Computed values

[DFT-PBE] InGaS3 (Cm) (remark: doubtful: it includes the strain energy of another functional's geometry): energy of formation = -0.52 eV per atom
[DFT-PBE] orthorhombic TiSi2O6 (No. 21), uniaxial [010] strain of -1.6%: longest distance from Ti to its first shell of neighbours = 1.812 Å, mean transverse strain = 0.521 %
[hybrid DFT (HSE06)] CuAu-ordered In0.5Ga0.5P: calculated smallest direct gap = 2.007 eV [observed: In0.5Ga0.5P (alloy, F-43m): band gap = 1.98 eV]
[PET-OMat-S (machine-learned potential)] trigonal Mg2ZnSTe2 (No. 156): bulk modulus = 39 GPa
[DFT-PBEsol] orthorhombic W2MoSi6 (No. 21), under 5 GPa: volume = 13.0 Å³ per atom
[DFT (LDA)] trigonal Zr3Si5C8 (No. 156), uniaxial [0001] strain of +1%: mean electron mass = 0.82 electron masses
[DFT-PBE] CdSnO3 (R32), at 5 GPa: hole mass (harmonic mean over directions) = 1.704 m_e
[PET-OMat-S (machine-learned potential)] Au4PbGeP4 (Amm2), +1.5% biaxial strain in the (010) plane: energy relative to the unstrained cell = 6.348 meV/atom, mean in-plane stress, positive in tension = 3.193 GPa
[r2SCAN+D3(BJ)] trigonal Nb2W2SSe7 (No. 156): energy of formation = -0.82 eV per atom
[DFT-PBEsol] MnFeSSe, 2D sheet, +2.4% in-plane uniaxial strain perpendicular to the shortest lattice vector, other dimensions fixed (remark: doubtful): density of states within about 0.2 eV of the Fermi level = 0.539 states/eV per atom, spin polarisation near the Fermi level = 14.05 %, largest spin moment on one atom = 2.523 μB, energy relative to the unstrained cell = 1.205 meV/atom, uniaxial stress, positive in tension = 0.571 N/m
[hybrid DFT (HSE06)] monoclinic In3GaP3Sb (No. 6), uniaxial [010] strain of -1% (remark: doubtful: the step to a band edge, which was taken from another method's bands, may not hold here): calculated band gap = 0.00 eV
[rSCAN] B2 PdAl (Pm-3m), -0.5% biaxial strain in the (110) plane: density of states within about 0.2 eV of the Fermi level = 0.303 states/eV per atom, mean Fermi velocity = 10.97 10⁵ m/s
[PET-OMat-S (machine-learned potential)] monoclinic InGaO3, -0.8% biaxial strain parallel to (001): energy relative to the unstrained cell = 1.391 meV/atom, mean in-plane stress, positive in tension = -2.217 GPa
[DFT-PBE] VWO5 (I4mm): energy of formation = -2.11 eV per atom
[rev-vdW-DF2] monoclinic Sc3AlB2N6 (No. 8), in the unit cell of Ga3AlB2N6 (remark: doubtful): hole mass (harmonic mean over directions) = 2.247 m_e
[EAM (force field)] TiTaAl2 (Pmmm), at 6 GPa (remark: doubtful: it relaxed to a cell whose proportions differ from the given one's by over 8%): lowest optical phonon at the zone centre (negative if imaginary) = -63.64 cm⁻¹
[DFT-PBEsol] trigonal ordered Ga0.5Al0.5N (No. 156), uniaxial [0001] strain of +2%: mean transverse strain = -0.362 %
[TPSS] CdHgZn2S4 (Cm), -3% biaxial strain in the (100) plane: calculated band gap = 0.95 eV
[DFT (r2SCAN)] RuGa2 (Fddd), on the lattice of RuAl2: mean distance to the nearest neighbour = 2.574 Å, mean distance from the Ga site to its 10 nearest neighbours = 2.646 Å
[DFT-PBEsol] monoclinic In4Al2B2Sb3As5 (No. 5): volume = 25.4 Å³ per atom
[HSE06@PBE] tetragonal ZrO2 (No. 137), ε_biax = -3.6% in the (110) plane, all other strains zero: calculated smallest direct gap = 5.987 eV [observed: ZrO2 (tetragonal, P42/nmc): smallest direct gap = 5.87 eV (film, nanostructure, 5 nm layers in Al2O3 nanolaminate, Al2O3 absorption subtracted, optical transmission and reflection)]
[DFT-PBE] tetragonal ordered Sc0.75In0.25N (No. 123) (remark: doubtful: it includes the strain energy of another functional's geometry): energy of formation = -1.31 eV per atom
[DFT-PBEsol] Al3P2As (Cc) (remark: doubtful): mean electron mass = 0.32 electron masses
[HSE06@PBE] zinc-blende AlP (F-43m), +1.2% uniaxial strain along [110]: calculated band gap = 2.28 eV [observed: unstrained AlP (F-43m): band gap = 2.45 eV (300 K, indirect)]
[PBE+D3] Al5NP4 (Imm2), +0.8% uniaxial strain along [010]: volume = 18.3 Å³ per atom
[DFT (LDA)] monoclinic Sc2BN3 (No. 12) (remark: doubtful: it includes the strain energy of another functional's geometry): energy of formation = -1.49 eV per atom
[PET-OMAD-S (machine-learned potential)] SnPtSe4, sheet, +0.5% biaxial strain in its plane (remark: without LO-TO splitting): top optical phonon = 230 cm⁻¹
[DFT-PBEsol] monoclinic IrCoNi2Si4 (No. 6): volume = 12.4 Å³ per atom
[HSEsol] cubic Ba2ZrTiO6 (No. 225): calculated smallest direct gap = 3.793 eV
[DFT (r2SCAN)] tetragonal KCo2As2 (No. 139): density of states within about 0.2 eV of the Fermi level = 0.428 states/eV per atom
[PBE+D3(BJ)] TaAsCl (R3m), at 1 GPa: density of states within about 0.2 eV of the Fermi level = 0.463 states/eV per atom
[PET-OMAD-S (machine-learned potential)] tetragonal Cs2Tl2BrCl5 (No. 107), uniaxial [100] strain of -3.6%: volume = 34.3 Å³ per atom